SrCu2O2 (I41/amd) | DFT (r2SCAN) | EST(h⁺) 0.08 eV | self-trapped hole (STH) level above Ev 0.46 eV